HBr/Ti(0001), clean surface, adsorbed without dissociation, 0.84/nm² / r2SCAN+rVV10 (remark: the slab's magnetism is unchecked; the slab's magnetism is probably much exaggerated; at best metastable, as a reacted form is lower in r2SCAN+rVV10) / adsorption-induced deformation energy of the surface: 0.05 eV / distortion energy of the adsorbate, E$_{dist}$,ads: 0.01 eV / adsorbate-surface interaction energy E$_{int}$ at the adsorbed geometry: -0.41 eV / non-local van der Waals contribution to the adsorption energy: -0.15 eV / ΔZPVE upon adsorption: 0.01 eV / highest-frequency harmonic mode of the adsorbate: 2368 1/cm
SiO$_2$/Si$_{0.75}$Ge$_{0.25}$(001) stack with the Si$_{0.75}$Ge$_{0.25}$ coherently strained to silicon, O vacancy (charge 0; 3.0 Å into the amorphous SiO2 from the interface; nearest its centre are Si at 1.3 Å, Si at 1.4 Å and O at 2.4 Å) in a stack / PBEsol on HSE06 geometries (remark: atoms' shifts narrowly missed their lab check; one small model of the interface; the alloy is an ordered stand-in) / defect-induced initial-state O 1s CLS of a single atom at 3.4 Å from the centre of the defect: 0.03 eV / defect-induced initial-state Si 2p CLS of a single atom at 3.6 Å from the centre of the defect: -0.01 eV / initial-state ΔBE(O 1s) due to the defect (avg. of 2 atoms, 3.6 Å from defect center): -0.03 eV / defect-induced initial-state Si 2p CLS of a single atom at 3.7 Å from the centre of the defect: 0.04 eV / defect-induced initial-state Si 2p CLS of a single atom at 3.9 Å from the centre of the defect: 0.08 eV / defect-induced initial-state Si 2p CLS of a single atom at 4.0 Å from the centre of the defect: 0.01 eV
a-In–Ga–Zn–O with cation ratio In:Ga:Zn = 10:1:1, Ga atom (bonded to 4 O; 3.67 Å from the defect) at an O vacancy holding one H (charge +1; as H on metal; the missing O was bonded to 3 In; nearest metals In at 1.8 Å, In at 2.2 Å, In at 2.3 Å, In at 3.2 Å and In at 3.6 Å) / LAK on r2SCAN geometries (remark: such values missed their lab check; a learned potential made the glass) / ⁷¹Ga quadrupolar coupling constant C_Q: -10.9 MHz
reaction Cu(acac)2* → Cu(CH3C(O)CHC(CH2)O)(acac)* + H* on Al-terminated θ-CuAl2(001) precovered with 2.7 CH3CH(CH2)CH3 per nm², 1.83 nm² cell, acac: acetylacetonate / harmonic transition-state theory on RPBE//rev-vdW-DF2 (remark: the surface itself rearranges; it may split as it lands; the search may have missed a lower arrangement of the layer; may be too fast, as any rise to the separated fragments isn't counted) / log10(k$_1$/s⁻¹), forward step, T = 200 °C: 1.3 / log10(k$_1$/s⁻¹), forward step, T = 300 °C: 3.2 / log10(k$_1$/s⁻¹), forward step, T = 400 °C: 4.5
monoclinic (P21/c) ZrO2 with Si on 12.5% of the cation sites, with the dopants clustered on neighbouring sites, stress-free, Zr28Si4O64 cell / r2SCAN (remark: not checked against measurements; the monoclinic phase is strongly distorted) / shortest pseudocubic lattice parameter: 5.106 Å / intermediate-length cell edge in the pseudocubic setting: 5.116 Å / pseudocubic long-axis length: 5.387 Å
otherwise H-terminated Ge(001)-(2×1), reaction Ge2H6(g) → GeH3* + GeH3* (dissociative adsorption; GeH3 goes to the Ge atom and GeH3 to the Si atom) at the two atoms of one dimer (bare Ge and bare Si), lateral cell area of 2.56 nm² / transition-state theory on RPBE//r2SCAN+rVV10 (remark: r2SCAN+rVV10 missed its lab check on barriers) / base-10 logarithm of the per-site rate (s⁻¹, per free site) of barrier crossing from the gas at 1 Torr and 300 °C: -6.3 / base-10 logarithm of the per-site rate (s⁻¹, per free site) of barrier crossing from the gas at 1 Torr and 400 °C: -5.2 / base-10 logarithm of the per-site rate (s⁻¹, per free site) of barrier crossing from the gas at 1 Torr and 500 °C: -4.3
an SnS-type monolayer of SnTe, at -4% biaxial strain, relaxed from a polar start / HSE06 on r2SCAN+rVV10 geometries (remark: not checked against measurements; it has no polar well) / valence band maximum relative to the vacuum above (at 0.83 of the way from Γ to X): -3.622 eV / E$_{CBM}$(0.84 Γ→Y) − E$_{vac}$ (top side): -3.147 eV
bare Mo(110) versus amorphous Si$_3$N$_4$ with 4.3 NH$_2$ and 4.3 NH per nm², initial uptake of tetrakis(dimethylamido)molybdenum after the inhibitor (dimethylamino)trimethylsilane (100 Pa; a layer with a one-molecule gap in each cell wherever it stays), 10 Pa precursor partial pressure / transition-state theory on rev-vdW-DF2//r2SCAN+rVV10 (no better than guessing on published processes) (remark: this method missed its lab check on sticking probabilities; first steps on ideal surfaces, not a film's selectivity; one patch of a glass that a learned potential made; the reference surface relaxed to a lower form; the slab has a lower form; this approach missed its lab check on selectivity; uptake on Mo(110) may be too high) / log10 of the ratio of the uptake rate on Mo(110) to that on Si$_3$N$_4$ at 150 °C: 7.3 / log10 of the ratio of the uptake rate on Mo(110) to that on Si$_3$N$_4$ at 250 °C: 7.2 / log10 of the ratio of the uptake rate on Mo(110) to that on Si$_3$N$_4$ at 350 °C: 7.1